When CuAs2O4 (P4_2/mbc) (+1.5% equibiaxial strain in (110)) is calculated with rev-vdW-DF2, the highest spin moment of any atom is 0.611 Bohr magnetons, the strain energy Es is 1.942 meV per atom and the average in-plane stress (tensile positive) is 1.565 GPa.
When H4CrO2Cl2 (C2/m) (spins 120° spiral) is calculated with WC, the highest spin moment of any atom is 2.981 Bohr magnetons and the relative energy (ferromagnetic start = 0) is -13.66 meV per Cr atom.